Q: What does HSE06 with spin-orbit coupling where it matters, over all directions give for ZnAl2O4 spinel (Fd-3m)?
A: The electron effective mass is 0.38 electron masses.

Task: estimate the r²SCAN result for Pd5Ca2O12 (P-1).
Answer: volume 13.1 Å³ per atom

Q: What does r2SCAN+U give for a NiBF5(101) slab (I-4)?
A: The surface energy is 0.30 J/m².

Q: What does HSE06 give for Ba2TaAs3 (C2/c)?
A: The calculated band gap is 0.95 eV.

Q: What does r²SCAN give for Al4Zn7Ir12Si (P-3m1)?
A: The density is 14.99 g/cm³, the energy above competing phases is 6 meV/atom, the cohesive energy is 5.37 eV/atom and the states at Fermi level is 0.22 per eV per atom.

Task: estimate the GGA-PBEsol result for YNd2SbO7 (C222_1) (remark: 4f moments left out).
Answer: magnetic moment 0.00 μB per atom

Task: estimate the r²SCAN result for Cu7Se4 (Pnma).
Answer: density 6.65 g/cm³, energy above competing phases 33 meV/atom, cohesive energy 3.54 eV/atom and states at Fermi level 0.37 per eV per atom

Task: estimate the r2SCAN+rVV10 result for Ti4ZnSe8I (R3m).
Answer: formation energy -1.11 eV per atom

Task: estimate the r²SCAN result for the (101) surface of tetragonal Fe2B (I4/mcm).
Answer: surface energy 2.63 J/m²

Task: estimate the DD-RSH-CAM, as a correction to r2SCAN result for the (01-1) surface of Cs8Pb7SnO12 (P1) (remark: about 0.4 eV more on a face of like energy).
Answer: ionisation energy by DD-RSH-CAM at the most stable face 4.39 eV and electron affinity by DD-RSH-CAM 0.14 eV

Task: estimate the HSEsol result for HgZn6O7 (R3).
Answer: volume 12.2 Å³ per atom

Task: estimate the r2SCAN+rVV10 result for a SF8(111) slab (C2/c).
Answer: surface energy 0.09 J/m²

Q: What does r2SCAN+rVV10 give for Ag2Rb4H3I4F5 (P1)?
A: The calculated band gap is 3.19 eV.

Q: What does r²SCAN give for an Au2Ta6C3(0001) slab (R-3m) (remark: on (0001), next to Au)?
A: The barrier to splitting gaseous H2O in r2SCAN is 1.11 eV, the barrier to splitting adsorbed H2O in r2SCAN is 1.41 eV, the transition-state energy for splitting H2O in r2SCAN is 1.11 eV and the energy of H2O's fragments side by side in r2SCAN is 0.53 eV.

Q: What does r²SCAN give for a Zr3Ge2AsSeS2(001) slab (Pmmn) (remark: on (001), next to S and Zr)?
A: The barrier to splitting gaseous H2 in r2SCAN is 1.55 eV, the energy of H2's fragments side by side in r2SCAN is 1.36 eV and the transition-state energy for splitting H2 in r2SCAN is 1.55 eV.

Q: What does r²SCAN give for Al4Ga2Cu2TeS9 (P1)?
A: The formation energy is -0.93 eV per atom.

Task: estimate the r²SCAN result for RbScAl4CTeSe5 (Cm).
Answer: density 4.12 g/cm³, energy above competing phases 40 meV/atom and cohesive energy 4.28 eV/atom

Task: estimate the r²SCAN result for Mn3Pd6Bi (C2/m).
Answer: formation energy -0.40 eV per atom

Q: What does r²SCAN give for Ru4Tl4O13 (Pmma)?
A: The density is 8.82 g/cm³, the energy above competing phases is -7 meV/atom, the cohesive energy is 4.42 eV/atom and the states at Fermi level is 0.21 per eV per atom.

Task: estimate the r²SCAN result for Al3Ga5SiO14 (Cm).
Answer: calculated band gap 3.67 eV

Task: estimate the r2SCAN+D4 result for SiSe2 (Fdd2).
Answer: magnetic moment 0.00 μB per atom

Q: What does r²SCAN give for Nb11Pt2N10 (R3m)?
A: The density is 9.67 g/cm³, the energy above competing phases is 85 meV/atom, the cohesive energy is 6.82 eV/atom and the states at Fermi level is 0.25 per eV per atom.

Task: estimate the a hydrogen-like model (on r2SCAN's band mass) result for P on the S site in GaCuTeS (Cc) (remark: a hydrogen-like estimate).
Answer: defect's deepest level, from the nearer band edge 0.04 eV and defect's acceptor level, above the valence-band top 0.04 eV

Task: estimate the r²SCAN result for LuAl4 (Imma).
Answer: formation energy -0.33 eV per atom